First-principles data

Compound  Functional  Remark  Result
gas-phase reaction Nb(NEtMe)5 + NH3 → Nb(NH2)(NEtMe)4 + HNEtMe  ωB97M-V//PBE0-D3(BJ)  not checked against measurements  molar enthalpy of reaction, Δ_rH_m, at 298 K -0.3 kJ/mol; ΔG$_{rxn}$ at 298 K and 1 bar -17 kJ/mol; ΔG$_{rxn}$ at 500 K and 1 bar -28 kJ/mol; ΔG$_{rxn}$ at 700 K and 1 bar -39 kJ/mol
gas-phase reaction Al(CH3CH(CH2)CH3)I2 → AlHI2 + CH3C(CH2)CH3  ωB97M(2)//PBE0-D3(BJ)  the same calculation in ωB97M-V missed its lab check  298 K enthalpy of reaction 117.1 kJ/mol
the gas-phase reaction cyclo[CH(CH3)CH2CH2CH2CH2CH2] → cyclo[CH2CH2CH2CH2CH2CH] + CH3  ωB97M-V//PBE0-D3(BJ)  -  298 K enthalpy of reaction 373.7 kJ/mol
bimolecular gas-phase exchange SnCl$_{4}$ + SiH$_{2}$Cl$_{2}$ → SnHCl$_{3}$ + SiHCl$_{3}$  PW6B95-D3(BJ)//ωB97X-D3(BJ)  not checked against measurements  H(products) − H(reactants) at 298 K -24.1 kJ/mol
gas-phase reaction Si(CH3)3(N(C(CH3)(NCH(CH3)2))(CH(CH3)2)) → Si(CH3)3(NHCH(CH3)2) + CH3CH(CH3)NCCH2  ωB97M(2)//PBE0-D3(BJ)  not checked against measurements  298 K enthalpy of reaction 121.8 kJ/mol
gas-phase reaction of MoBr$_{4}$ with Si$_{2}$H$_{6}$ giving the oxidative-addition product Mo(SiH$_{3}$)$_{2}$Br$_{4}$  r²SCAN-D4//ωB97X-D3(BJ)  the same calculation in ωB97M-V missed its lab check on transition metals' reaction enthalpies  H(products) − H(reactants) at 298 K 113.7 kJ/mol
gas-phase reaction W(NEtMe)5 → WH(NEtMe)4 + MeN=CHMe  ωB97M-V//PBE0-D3(BJ)  not checked against measurements  molar enthalpy of reaction, Δ_rH_m, at 298 K 104.6 kJ/mol; ΔG$_{rxn}$ at 298 K and 1 bar 44 kJ/mol; ΔG$_{rxn}$ at 500 K and 1 bar 2 kJ/mol; ΔG$_{rxn}$ at 700 K and 1 bar -38 kJ/mol
the gas-phase reaction RuF5 + SiH4 → RuHF4 + SiH3F  CCSD(T)//PBE0-D3(BJ)  not checked against measurements  molar enthalpy of reaction, Δ_rH_m, at 298 K -223.0 kJ/mol